Relaxed structures from a DFT study of an O vacancy near the interface of amorphous SiO2 on monolayer MoS2

They can include metastable forms and reference structures, such as a clean host or a free molecule. Learned potentials proposed many of the starting structures, and made any amorphous part.

A reaction's end (H9Mo16O85S32Si41, net moment 1 μB), relaxed in r2SCAN+rVV10:
183
Lattice="12.6898 0 0 0 10.9897 0 0 0 22.2049" pbc="T T T"
S 2.441 2.744 1.494
S 5.619 2.738 1.494
S 8.793 2.732 1.494
S 11.963 2.738 1.493
S 0.86 5.489 1.499
S 4.029 5.482 1.499
S 7.203 5.477 1.499
S 10.381 5.483 1.498
S 2.45 8.23 1.524
S 5.618 8.231 1.497
S 8.795 8.239 1.5
S 11.954 8.227 1.508
S 0.855 10.982 1.503
S 4.026 10.981 1.494
S 7.202 10.979 1.496
S 10.376 10.974 1.496
Mo 4.03 1.826 3.047
Mo 7.212 7.314 3.047
Mo 0.86 1.824 3.054
Mo 7.205 1.821 3.053
Mo 10.377 1.818 3.053
Mo 2.445 4.57 3.058
Mo 5.615 4.566 3.054
Mo 8.795 4.562 3.051
Mo 11.963 4.571 3.051
Mo 0.854 7.314 3.063
Mo 4.036 7.308 3.059
Mo 10.371 7.313 3.059
Mo 2.444 10.073 3.062
Mo 5.614 10.069 3.052
Mo 8.786 10.061 3.055
Mo 11.96 10.062 3.059
S 4.029 0.005 4.606
S 2.447 2.736 4.612
S 5.617 2.735 4.61
S 8.793 2.732 4.612
S 11.965 2.744 4.597
S 0.854 5.482 4.619
S 4.033 5.479 4.616
S 7.208 5.481 4.606
S 10.372 5.477 4.608
S 2.447 8.234 4.616
S 5.628 8.225 4.595
S 8.784 8.229 4.614
S 11.957 8.23 4.619
S 0.855 10.986 4.619
S 7.199 10.982 4.612
S 10.367 10.974 4.603
H 4.993 8.786 6.808
O 11.095 1.396 7.189
H 11.886 6.741 7.166
O 4.706 9.548 7.323
H 10.867 0.526 7.534
H 10.309 8.46 7.643
O 11.037 3.984 7.679
O 11.094 6.682 7.712
O 9.784 9.273 7.723
O 0.659 2.721 7.932
O 7.271 9.966 8.01
Si 11.717 2.577 8.088
Si 5.713 10.149 8.429
O 5.302 0.708 8.625
Si 10.902 5.318 8.595
Si 8.498 9.163 8.702
O 3.135 2.216 8.846
O 8.085 7.627 8.988
Si 1.586 2.379 9.228
O 9.396 5.368 9.168
O 6.668 5.489 9.339
O 5.566 3.177 9.399
Si 4.605 1.888 9.46
O 11.455 2.293 9.687
O 12.063 5.231 9.721
Si 8.09 6.185 9.685
O 0.987 0.97 9.837
O 5.569 9.374 9.842
O 8.819 9.825 10.139
Si 5.636 4.582 10.192
O 4.124 5.139 10.285
O 1.347 3.533 10.362
Si 12.201 1.117 10.528
O 1.728 6.115 10.467
O 11.257 10.793 10.466
Si 0.627 4.949 10.696
O 3.812 7.647 10.741
O 4.451 1.545 11.035
O 9.142 1.254 11.125
Si 3.216 6.207 11.082
Si 4.602 8.988 11.057
Si 9.746 10.728 11.07
O 8.16 6.167 11.303
O 3.495 10.145 11.309
O 6.132 4.491 11.737
O 10.564 6.023 11.947
Si 3.782 0.537 12.099
O 12.486 1.493 12.084
O 9.162 3.711 12.112
O 0.194 5.064 12.273
Si 9.138 5.338 12.282
O 7.019 2.185 12.406
Si 8.639 2.191 12.351
O 5.531 8.843 12.378
O 2.422 1.206 12.649
O 0.825 10.103 12.563
O 9.754 10.133 12.584
O 3.175 5.954 12.696
O 12.497 7.673 12.744
Si 0.916 0.694 12.945
Si 6.042 3.377 12.911
Si 11.868 6.189 12.878
H 4.645 2.987 13.083
O 4.804 0.193 13.318
Si 0.689 8.79 13.496
Si 5.811 9.918 13.561
O 7.324 10.44 13.551
O 9.121 1.405 13.711
O 8.818 5.614 13.837
O 2.168 8.166 13.76
Si 8.883 10.774 13.809
Si 2.78 6.697 14.088
O 6.609 3.926 14.338
O 11.359 6.044 14.414
O 0.607 0.876 14.512
O 0.031 9.31 14.899
O 1.651 5.891 14.954
Si 9.84 6.071 15.007
O 4.136 6.883 14.966
O 5.531 9.177 14.958
O 9.341 10.129 15.199
Si 4.034 2.646 15.532
O 2.828 3.712 15.472
O 9.244 7.502 15.473
Si 0.23 10.75 15.63
Si 6.681 3.657 15.935
Si 4.809 8.048 15.859
Si 1.778 4.75 16.11
O 3.514 1.249 16.162
O 9.866 5.018 16.23
O 7.616 2.363 16.291
Si 9.225 8.914 16.256
O 11.624 0.302 16.39
O 5.184 3.343 16.48
O 0.458 3.874 16.529
O 7.318 4.916 16.747
O 3.672 8.807 16.732
O 1.441 10.658 16.693
O 5.913 7.455 16.905
O 7.867 9.157 17.136
O 10.541 8.87 17.183
Si 2.494 0.735 17.297
Si 8.801 4.906 17.445
O 2.291 5.436 17.497
O 9.467 1.019 17.624
Si 11.048 0.805 17.811
Si 8.287 2.099 17.76
O 1.715 1.988 17.94
Si 0.452 3.019 17.935
Si 6.667 8.431 17.981
O 11.782 2.198 18.194
Si 3.818 9.381 18.246
O 8.929 3.513 18.255
O 9.117 6.139 18.414
O 3.385 10.937 18.387
O 5.431 9.336 18.588
H 6.651 0.871 18.722
O 12.672 8.447 18.695
Si 11.161 9.037 18.669
O 7.186 1.656 18.858
O 11.26 10.644 18.943
O 0.741 4.067 19.129
Si 1.922 5.195 19.083
O 2.77 8.541 19.14
O 7.397 7.806 19.281
H 3.803 4.068 19.55
Si 8.879 7.198 19.613
Si 1.272 8.115 19.641
O 10.103 8.274 19.648
O 1.342 6.51 19.794
O 3.245 4.763 19.907
O 0.931 8.88 21.02
O 8.873 6.509 21.067
H 8.099 6.014 21.352
H 1.594 8.845 21.721

A reaction's end (H9Mo16O85S32Si41, net moment 1 μB), relaxed in r2SCAN+rVV10:
183
Lattice="12.6898 0 0 0 10.9897 0 0 0 22.2049" pbc="T T T"
S 2.507 2.72 1.587
S 5.676 2.716 1.588
S 8.849 2.708 1.575
S 12.026 2.712 1.572
S 0.927 5.469 1.584
S 4.091 5.463 1.597
S 7.257 5.456 1.589
S 10.437 5.462 1.573
S 2.521 8.21 1.626
S 5.676 8.21 1.595
S 8.85 8.219 1.586
S 12.018 8.205 1.591
S 10.437 10.948 1.576
S 0.923 10.953 1.588
S 4.089 10.958 1.593
S 7.257 10.955 1.586
Mo 0.921 1.799 3.138
Mo 4.092 1.802 3.144
Mo 7.266 1.798 3.14
Mo 10.437 1.794 3.13
Mo 5.676 4.542 3.149
Mo 8.854 4.539 3.132
Mo 12.024 4.549 3.127
Mo 7.271 7.293 3.139
Mo 10.431 7.292 3.137
Mo 8.847 10.038 3.139
Mo 12.023 10.038 3.141
Mo 2.505 4.547 3.151
Mo 0.915 7.291 3.151
Mo 4.1 7.286 3.161
Mo 5.676 10.045 3.151
Mo 2.507 10.051 3.159
S 2.502 2.712 4.703
S 5.681 2.711 4.704
S 8.857 2.711 4.692
S 12.02 2.723 4.672
S 0.909 5.457 4.703
S 4.093 5.453 4.713
S 7.274 5.457 4.696
S 10.435 5.457 4.681
S 2.504 8.21 4.711
S 5.693 8.206 4.702
S 8.849 8.205 4.697
S 12.014 8.206 4.703
S 10.43 10.949 4.679
S 0.911 10.965 4.706
S 4.093 10.972 4.706
S 7.267 10.961 4.702
H 4.698 8.578 7.055
O 10.869 1.464 7.175
H 11.629 6.773 7.183
H 10.66 0.598 7.538
O 4.432 9.383 7.511
O 10.822 4.048 7.694
H 10.058 8.289 7.748
O 10.876 6.717 7.782
O 9.523 9.103 7.793
O 0.462 2.767 7.884
O 7.03 9.826 8.008
Si 11.52 2.639 8.062
Si 5.505 10.09 8.489
O 5.088 0.658 8.578
Si 10.718 5.347 8.662
O 2.959 2.192 8.77
Si 8.25 9.077 8.781
Si 1.412 2.382 9.153
O 7.818 7.581 9.239
O 9.256 5.397 9.334
Si 4.397 1.823 9.443
O 5.414 3.068 9.477
O 6.564 5.324 9.62
O 0.782 0.979 9.748
O 11.265 2.344 9.656
O 11.931 5.241 9.722
Si 7.927 6.13 9.919
O 5.47 9.499 9.994
O 8.58 9.888 10.136
O 3.966 5.09 10.17
O 1.227 3.533 10.296
Si 5.427 4.431 10.341
O 1.607 6.135 10.354
O 11.033 10.842 10.416
Si 12.006 1.145 10.46
Si 0.531 4.955 10.641
O 3.763 7.626 10.592
Si 3.108 6.209 10.937
O 4.164 1.487 11.011
Si 4.457 8.961 11.108
Si 9.536 10.761 11.061
O 8.921 1.278 11.178
O 3.284 10.051 11.374
O 8.017 6.101 11.541
O 12.324 1.54 11.998
O 5.607 4.277 11.956
O 10.492 5.928 12.019
Si 3.576 0.471 12.109
O 0.167 5.051 12.232
O 9.001 3.676 12.258
Si 8.445 2.167 12.451
Si 9.071 5.291 12.459
O 3.109 5.98 12.544
O 5.334 8.766 12.464
O 0.606 10.113 12.479
O 6.822 2.145 12.558
O 9.591 10.12 12.556
O 2.238 1.14 12.722
O 12.427 7.648 12.674
Si 0.685 0.699 12.891
Si 11.843 6.152 12.873
O 4.7 0.184 13.25
Si 5.898 3.308 13.236
Si 0.621 8.781 13.395
O 2.146 8.224 13.566
Si 5.652 9.894 13.597
O 7.198 10.332 13.635
O 8.963 1.35 13.771
Si 8.761 10.719 13.828
Si 2.757 6.759 13.912
O 8.902 5.621 14.02
O 6.886 4.056 14.329
O 0.214 0.876 14.418
O 11.453 6.032 14.443
O 1.624 5.969 14.777
O 4.121 6.878 14.79
O 2.973 3.822 14.931
O 0.06 9.245 14.86
Si 4.314 2.929 15.047
O 5.282 9.255 15.028
Si 9.979 6.083 15.126
O 9.34 10.116 15.194
Si 0.378 10.694 15.53
O 3.853 1.47 15.592
O 9.41 7.515 15.602
Si 1.958 4.745 15.79
Si 4.724 7.959 15.824
Si 6.854 3.822 15.943
O 1.922 10.707 15.997
O 5.275 3.563 16.237
O 7.712 2.488 16.332
O 0.683 3.877 16.323
Si 9.238 8.953 16.307
H 6.249 0.336 16.406
O 10.051 5.051 16.366
O 12.117 0.072 16.74
Si 2.878 0.815 16.701
O 7.492 5.018 16.845
O 5.923 7.39 16.775
O 3.555 8.479 16.817
O 2.696 5.332 17.113
O 7.813 9.146 17.085
O 9.848 1.269 17.299
O 10.466 9.053 17.326
O 2.001 1.932 17.465
Si 8.971 4.95 17.568
Si 8.541 2.128 17.69
Si 0.812 3.006 17.715
O 3.746 0.012 17.795
Si 11.308 0.891 17.861
Si 6.637 8.348 17.898
Si 3.819 9.417 18.118
O 12.152 2.244 18.175
O 9.052 3.534 18.341
H 7 0.708 18.494
O 5.397 9.211 18.536
O 9.308 6.149 18.572
Si 2.273 5.317 18.69
O 7.613 1.389 18.786
O 12.592 8.688 18.846
Si 11.068 9.23 18.814
O 1.277 4.035 18.878
O 1.5 6.663 19.079
O 11.131 10.843 19.11
O 7.386 7.706 19.177
O 2.643 9.041 19.165
H 4.214 4.527 19.468
Si 1.288 8.194 19.537
O 3.587 5.235 19.632
Si 8.877 7.255 19.674
O 10.017 8.419 19.763
O 1.018 8.345 21.118
O 8.788 6.638 21.157
H 8.03 6.101 21.405
H 1.761 8.268 21.73

A reaction's end (H9Mo16O85S32Si41, net moment 1 μB), relaxed in r2SCAN+rVV10:
183
Lattice="12.6898 0 0 0 10.9897 0 0 0 22.2049" pbc="T T T"
S 3.872 0.007 1.435
S 7.049 0.007 1.442
S 10.222 0.002 1.445
S 2.286 2.762 1.442
S 5.467 2.755 1.441
S 8.641 2.75 1.447
S 11.809 2.756 1.447
S 3.875 5.498 1.448
S 5.465 8.245 1.446
S 8.643 8.252 1.449
S 0.696 0.013 1.453
S 0.704 5.502 1.452
S 7.053 5.494 1.45
S 10.232 5.496 1.457
S 2.297 8.237 1.465
S 11.804 8.243 1.452
Mo 0.707 1.841 3.005
Mo 3.876 1.842 2.99
Mo 7.051 1.837 3.001
Mo 10.224 1.834 3.005
Mo 2.292 4.586 3.009
Mo 5.463 4.582 3.003
Mo 8.642 4.579 3.006
Mo 11.811 4.586 3.009
Mo 0.702 7.331 3.01
Mo 3.881 7.325 3.007
Mo 7.059 7.331 2.998
Mo 10.221 7.329 3.01
Mo 2.289 10.085 3.002
Mo 5.46 10.085 2.996
Mo 8.632 10.078 3.002
Mo 11.806 10.078 3.007
S 3.87 0.02 4.543
S 5.471 8.245 4.543
S 0.704 0.009 4.564
S 7.043 0.006 4.559
S 10.212 -0.001 4.553
S 5.461 2.749 4.556
S 8.638 2.747 4.564
S 2.296 2.751 4.56
S 11.813 2.758 4.551
S 0.704 5.501 4.571
S 3.881 5.495 4.565
S 7.053 5.498 4.558
S 10.22 5.495 4.566
S 8.633 8.247 4.564
S 11.806 8.248 4.568
S 2.294 8.252 4.562
H 5.007 9.093 6.661
O 11.272 1.253 7.126
H 11.944 6.57 7.146
O 4.806 9.844 7.232
H 10.906 0.431 7.471
O 11.098 3.843 7.688
O 11.174 6.54 7.725
H 10.382 8.431 7.66
O 9.845 9.233 7.757
O 0.753 2.628 7.949
Si 11.813 2.442 8.068
O 7.333 9.895 8.108
Si 5.774 10.133 8.485
Si 10.965 5.178 8.605
Si 8.579 9.093 8.762
O 5.476 0.662 8.949
O 3.209 2.073 8.89
O 8.218 7.548 9.044
O 9.464 5.251 9.19
Si 1.66 2.267 9.254
O 5.522 3.232 9.38
O 6.756 5.443 9.372
Si 4.667 1.892 9.582
O 11.528 2.11 9.648
Si 8.187 6.098 9.723
O 5.46 9.128 9.716
O 1.079 0.848 9.849
O 12.103 5.065 9.75
Si 5.658 4.608 10.211
O 8.902 9.751 10.2
O 4.232 5.354 10.263
O 1.421 3.421 10.393
Si 12.287 0.966 10.522
O 1.747 6.019 10.453
O 11.392 10.604 10.505
Si 0.68 4.833 10.716
O 3.569 7.788 10.94
Si 4.566 9.023 11.042
O 9.404 1.186 11.122
Si 3.2 6.246 11.113
Si 9.88 10.619 11.112
O 4.48 1.757 11.2
O 3.629 10.328 11.236
O 8.236 6.05 11.343
O 6.06 4.394 11.769
O 10.656 6.03 11.97
O 12.543 1.388 12.07
O 7.202 2.118 12.136
O 9.352 3.66 12.132
Si 3.849 0.631 12.18
Si 8.814 2.137 12.293
O 0.259 4.992 12.294
Si 9.262 5.281 12.317
O 5.567 8.902 12.314
O 9.821 10.062 12.638
O 2.459 1.209 12.749
O 3.174 5.895 12.709
O 0.975 10.044 12.656
Si 6.167 3.168 12.838
O 12.613 7.632 12.782
Si 11.97 6.152 12.896
Si 0.962 0.649 12.993
O 4.859 0.202 13.385
Si 0.766 8.743 13.593
Si 5.853 9.9 13.561
O 7.372 10.406 13.581
O 9.171 1.367 13.697
Si 8.934 10.742 13.832
O 8.944 5.565 13.871
O 2.208 8.072 13.931
Si 2.839 6.59 14.135
O 6.91 3.71 14.203
H 3.798 3.215 14.276
O 11.476 6.014 14.439
O 0.547 0.866 14.53
O 5.56 9.088 14.917
O 1.764 5.68 14.969
Si 9.958 6.057 15.033
O 4.215 6.763 14.982
O 0.053 9.297 14.96
O 9.391 10.134 15.241
O 9.362 7.499 15.47
Si 3.916 2.971 15.72
Si 0.239 10.752 15.678
Si 6.913 3.477 15.801
Si 4.867 7.963 15.849
O 3.309 1.513 16.068
O 7.874 2.249 16.271
O 5.428 3.058 16.254
O 9.992 5.025 16.273
Si 9.287 8.899 16.277
Si 1.752 4.928 16.405
O 11.678 0.315 16.507
O 3.149 4.123 16.553
O 7.427 4.792 16.622
O 0.573 3.819 16.674
O 3.711 8.71 16.708
O 1.497 10.691 16.689
O 5.979 7.4 16.903
O 7.91 9.111 17.133
O 10.581 8.881 17.233
Si 2.518 0.806 17.283
Si 8.858 4.877 17.419
O 1.74 5.962 17.65
O 9.551 0.978 17.837
Si 8.389 2.078 17.812
Si 11.139 0.788 17.957
Si 6.703 8.4 17.981
Si 0.537 3.012 18.113
O 1.751 1.926 18.156
Si 3.854 9.377 18.182
O 3.549 10.969 18.207
O 9.002 3.516 18.278
O 11.858 2.19 18.355
O 9.062 6.149 18.369
O 5.457 9.3 18.555
H 6.628 0.951 18.671
O 12.686 8.379 18.745
Si 11.191 9.001 18.725
O 7.188 1.715 18.83
O 11.354 10.593 19.05
O 2.768 8.631 19.123
H 3.76 4.332 19.175
Si 1.807 5.423 19.205
O 0.803 4.126 19.268
O 7.408 7.816 19.312
Si 8.876 7.168 19.613
O 3.306 5.021 19.666
Si 1.295 8.232 19.72
O 10.117 8.223 19.675
O 1.362 6.658 20.139
O 8.867 6.425 21.039
O 0.951 9.2 20.965
H 8.082 5.937 21.307
H 1.643 9.373 21.61

A reaction's end (H9Mo16O85S32Si41, net moment 1 μB), relaxed in r2SCAN+rVV10:
183
Lattice="12.6898 0 0 0 10.9897 0 0 0 22.2049" pbc="T T T"
S 2.503 2.731 1.592
S 5.672 2.726 1.591
S 8.845 2.719 1.578
S 12.022 2.723 1.576
S 0.923 5.479 1.588
S 4.086 5.473 1.601
S 7.252 5.466 1.591
S 10.434 5.473 1.576
S 2.516 8.221 1.631
S 5.671 8.221 1.598
S 8.846 8.229 1.589
S 12.015 8.216 1.596
S 0.919 10.964 1.593
S 4.085 10.968 1.598
S 7.253 10.965 1.589
S 10.434 10.958 1.58
Mo 0.917 1.81 3.143
Mo 4.088 1.812 3.149
Mo 7.262 1.809 3.143
Mo 10.433 1.805 3.134
Mo 8.85 4.55 3.134
Mo 12.02 4.559 3.13
Mo 7.267 7.303 3.141
Mo 10.428 7.302 3.141
Mo 8.843 10.048 3.142
Mo 12.019 10.049 3.145
Mo 2.501 4.557 3.155
Mo 5.672 4.553 3.152
Mo 0.912 7.301 3.156
Mo 4.097 7.297 3.164
Mo 2.503 10.061 3.163
Mo 5.673 10.056 3.155
S 2.498 2.723 4.707
S 5.678 2.722 4.707
S 8.853 2.722 4.695
S 12.015 2.734 4.676
S 0.904 5.468 4.708
S 4.09 5.464 4.717
S 7.27 5.468 4.698
S 10.43 5.467 4.685
S 2.5 8.221 4.716
S 5.689 8.216 4.705
S 8.844 8.215 4.699
S 12.01 8.216 4.707
S 0.907 10.975 4.711
S 4.09 10.981 4.712
S 7.264 10.972 4.705
S 10.426 10.959 4.682
H 4.671 8.539 7.107
O 10.834 1.485 7.183
H 11.644 6.795 7.184
H 10.671 0.604 7.535
O 4.42 9.365 7.53
O 10.831 4.066 7.693
H 10.051 8.287 7.735
O 10.884 6.732 7.773
O 9.51 9.097 7.777
O 0.458 2.759 7.866
O 7.022 9.825 7.999
Si 11.516 2.651 8.059
O 5.08 0.661 8.544
Si 5.5 10.093 8.487
Si 10.727 5.366 8.659
O 2.961 2.203 8.757
Si 8.242 9.075 8.771
Si 1.412 2.386 9.136
O 7.801 7.581 9.233
O 9.265 5.415 9.329
Si 4.393 1.812 9.433
O 5.421 3.047 9.504
O 6.575 5.306 9.621
O 0.783 0.985 9.739
O 11.273 2.363 9.656
O 11.942 5.271 9.717
Si 7.929 6.132 9.915
O 5.477 9.534 10.005
O 8.582 9.886 10.124
O 3.978 5.068 10.186
O 1.22 3.543 10.271
Si 5.442 4.417 10.355
O 1.627 6.14 10.356
O 11.029 10.856 10.397
Si 12.008 1.154 10.453
Si 0.541 4.967 10.633
O 3.817 7.605 10.56
Si 3.131 6.209 10.934
O 4.145 1.433 10.986
Si 9.535 10.765 11.046
Si 4.477 8.946 11.107
O 8.912 1.277 11.17
O 3.277 10.001 11.392
O 8.023 6.112 11.537
O 12.328 1.537 11.993
O 5.641 4.282 11.972
O 10.495 5.902 12.021
Si 3.57 0.433 12.104
O 0.177 5.047 12.226
O 8.978 3.674 12.254
Si 8.434 2.16 12.447
H 2.96 3.483 12.354
Si 9.063 5.287 12.457
O 3.129 6.018 12.545
O 5.354 8.75 12.463
O 0.572 10.096 12.476
O 9.599 10.122 12.54
O 6.811 2.127 12.561
O 2.233 1.092 12.726
O 12.419 7.631 12.687
Si 0.673 0.679 12.888
Si 11.842 6.132 12.878
O 4.708 0.169 13.236
Si 5.9 3.296 13.247
Si 0.606 8.772 13.403
O 2.135 8.234 13.582
Si 5.665 9.886 13.593
O 7.21 10.326 13.635
O 8.966 1.346 13.763
Si 8.774 10.714 13.818
Si 2.76 6.774 13.919
O 8.89 5.623 14.018
O 0.205 0.866 14.415
O 6.9 4.012 14.353
O 11.446 6.006 14.447
O 1.627 5.969 14.773
O 4.122 6.887 14.798
O 0.048 9.24 14.868
O 2.968 3.821 14.96
O 5.295 9.262 15.031
Si 4.308 2.926 15.054
Si 9.971 6.07 15.127
O 9.364 10.105 15.177
Si 0.373 10.689 15.532
O 3.853 1.46 15.585
O 9.413 7.506 15.611
Si 1.95 4.756 15.801
Si 4.735 7.967 15.826
Si 6.847 3.785 15.967
O 1.918 10.703 15.996
O 5.263 3.554 16.25
O 0.674 3.888 16.333
Si 9.248 8.953 16.3
O 7.677 2.438 16.375
O 10.037 5.034 16.365
O 12.117 0.074 16.743
Si 2.876 0.813 16.696
O 5.936 7.396 16.775
O 3.567 8.486 16.82
O 7.485 4.986 16.86
O 2.678 5.357 17.123
O 7.818 9.167 17.068
O 9.844 1.249 17.317
O 10.472 9.051 17.325
O 1.998 1.935 17.454
Si 8.967 4.929 17.576
Si 8.536 2.102 17.719
Si 0.809 3.007 17.718
O 3.746 0.017 17.795
Si 11.312 0.885 17.871
Si 6.652 8.363 17.889
Si 3.831 9.424 18.12
O 12.151 2.242 18.18
O 9.053 3.514 18.35
O 5.414 9.228 18.528
H 7.031 0.665 18.581
O 9.306 6.129 18.578
Si 2.278 5.313 18.706
O 7.631 1.368 18.838
O 12.612 8.675 18.826
Si 11.087 9.219 18.809
O 1.279 4.03 18.884
O 1.521 6.655 19.137
O 11.149 10.83 19.117
O 7.409 7.723 19.165
O 2.661 9.038 19.169
H 4.229 4.501 19.43
Si 1.301 8.199 19.546
O 3.606 5.205 19.624
Si 8.888 7.25 19.671
O 10.043 8.399 19.759
O 1.012 8.395 21.118
O 8.785 6.645 21.158
H 8.024 6.111 21.404
H 1.743 8.314 21.743

A reaction's end (H9Mo16O85S32Si41, net moment 1 μB), relaxed in r2SCAN+rVV10:
183
Lattice="12.6898 0 0 0 10.9897 0 0 0 22.2049" pbc="T T T"
S 3.917 0.012 1.438
S 7.094 0.011 1.444
S 10.267 0.006 1.447
S 2.331 2.766 1.445
S 5.512 2.76 1.444
S 8.686 2.754 1.449
S 11.854 2.76 1.449
S 5.509 8.249 1.448
S 0.742 0.018 1.456
S 0.749 5.506 1.454
S 3.92 5.502 1.45
S 7.096 5.497 1.454
S 10.277 5.501 1.458
S 2.342 8.242 1.466
S 11.848 8.247 1.455
S 8.687 8.256 1.45
Mo 0.752 1.845 3.007
Mo 3.921 1.846 2.993
Mo 7.096 1.841 3.003
Mo 10.269 1.838 3.007
Mo 2.337 4.59 3.011
Mo 5.507 4.586 3.006
Mo 8.687 4.583 3.008
Mo 11.856 4.59 3.01
Mo 0.747 7.335 3.012
Mo 3.926 7.329 3.009
Mo 7.104 7.335 3.001
Mo 10.265 7.333 3.012
Mo 2.335 10.089 3.005
Mo 5.505 10.09 2.998
Mo 8.677 10.081 3.004
Mo 11.851 10.082 3.009
S 3.916 0.025 4.546
S 5.516 8.249 4.545
S 0.749 0.013 4.566
S 7.089 0.01 4.561
S 10.256 0.002 4.553
S 2.341 2.756 4.563
S 5.506 2.753 4.559
S 8.684 2.751 4.566
S 11.857 2.762 4.553
S 0.748 5.505 4.573
S 3.925 5.5 4.567
S 7.098 5.502 4.56
S 10.265 5.499 4.567
S 2.338 8.256 4.565
S 8.677 8.251 4.566
S 11.85 8.252 4.57
H 5.003 9.065 6.671
O 11.256 1.259 7.127
H 11.927 6.578 7.154
O 4.789 9.813 7.242
H 10.893 0.436 7.473
O 11.082 3.848 7.689
O 11.156 6.545 7.731
H 10.368 8.427 7.665
O 9.832 9.23 7.76
O 0.738 2.633 7.95
Si 11.797 2.447 8.069
O 7.32 9.894 8.104
Si 5.762 10.127 8.486
Si 10.947 5.181 8.608
Si 8.565 9.093 8.763
O 5.454 0.659 8.934
O 3.194 2.079 8.889
O 8.202 7.549 9.049
O 9.447 5.252 9.193
Si 1.644 2.271 9.254
O 5.514 3.226 9.38
O 6.737 5.445 9.375
Si 4.652 1.889 9.577
O 11.513 2.113 9.649
Si 8.169 6.099 9.727
O 5.465 9.136 9.732
O 1.063 0.852 9.848
O 12.086 5.067 9.753
Si 5.642 4.603 10.21
O 8.886 9.755 10.2
O 4.21 5.338 10.259
O 1.406 3.424 10.395
Si 12.272 0.969 10.521
O 1.73 6.022 10.454
O 11.377 10.607 10.505
Si 0.664 4.835 10.717
O 3.567 7.78 10.925
Si 4.556 9.018 11.047
O 9.388 1.188 11.125
Si 3.187 6.242 11.108
Si 9.865 10.62 11.113
O 4.468 1.747 11.194
O 3.613 10.318 11.242
O 8.218 6.049 11.347
O 6.042 4.392 11.769
O 10.639 6.029 11.972
O 12.529 1.39 12.07
O 7.186 2.117 12.14
O 9.335 3.659 12.136
Si 3.836 0.626 12.179
Si 8.797 2.137 12.296
O 0.243 4.994 12.295
Si 9.245 5.281 12.321
O 5.546 8.892 12.327
O 9.806 10.062 12.639
O 2.446 1.207 12.747
O 3.163 5.896 12.705
O 0.959 10.045 12.655
Si 6.149 3.168 12.839
O 12.596 7.634 12.781
Si 11.954 6.153 12.896
Si 0.949 0.65 12.992
O 4.846 0.201 13.385
Si 0.75 8.743 13.591
Si 5.837 9.897 13.567
O 7.357 10.401 13.583
O 9.154 1.365 13.7
Si 8.918 10.74 13.834
O 8.93 5.564 13.875
O 2.193 8.072 13.927
Si 2.825 6.59 14.132
O 6.888 3.712 14.206
H 3.787 3.224 14.281
O 11.463 6.015 14.44
O 0.533 0.866 14.529
O 5.542 9.092 14.927
O 1.75 5.676 14.961
Si 9.944 6.057 15.036
O 4.2 6.764 14.981
O 0.038 9.297 14.959
O 9.376 10.133 15.243
O 9.348 7.498 15.474
Si 3.901 2.978 15.726
Si 0.227 10.751 15.677
Si 6.896 3.482 15.804
Si 4.85 7.962 15.853
O 3.298 1.518 16.07
O 7.855 2.251 16.271
O 5.412 3.071 16.264
O 9.982 5.025 16.276
Si 9.273 8.898 16.28
Si 1.73 4.929 16.399
O 11.669 0.313 16.509
O 3.129 4.128 16.558
O 7.417 4.796 16.622
O 0.555 3.817 16.668
O 3.693 8.703 16.714
O 1.489 10.688 16.683
O 5.963 7.397 16.906
O 7.895 9.108 17.136
O 10.566 8.882 17.235
Si 2.506 0.805 17.281
Si 8.847 4.878 17.421
O 1.71 5.969 17.64
O 9.537 0.979 17.83
Si 8.374 2.078 17.811
Si 11.124 0.79 17.957
Si 6.688 8.397 17.983
Si 0.522 3.011 18.108
O 1.732 1.922 18.151
Si 3.839 9.376 18.186
O 3.536 10.969 18.205
O 8.988 3.514 18.278
O 11.841 2.193 18.355
O 9.052 6.148 18.373
O 5.442 9.298 18.558
H 6.611 0.953 18.671
Si 11.176 9.004 18.728
O 7.176 1.713 18.831
O 12.672 8.384 18.75
H 3.759 4.373 19.11
O 2.752 8.636 19.13
O 11.337 10.596 19.052
Si 1.791 5.427 19.193
O 0.791 4.127 19.262
O 7.394 7.812 19.314
O 3.297 5.031 19.636
Si 8.863 7.167 19.615
Si 1.28 8.232 19.725
O 10.101 8.226 19.677
O 1.347 6.655 20.136
O 8.859 6.426 21.043
O 0.937 9.192 20.977
H 8.077 5.935 21.313
H 1.629 9.358 21.623
